First-principles data

Formula  Symmetry  System  Method  Density of electronic states g(E) within roughly 0.2 eV on either side of the Fermi level [states/eV per atom]
CuAu2In4  R-3m  -  TM  0.380
VSi2  Fddd  on the lattice of TiSi2  PBEsol  0.620
AuAsSe  Cm  keeping the AuAsTe lattice  MS2  0.243
Nb-W-Ir compound NbWIr₆  P6̄m2  -  r2SCAN+D3(BJ)  0.426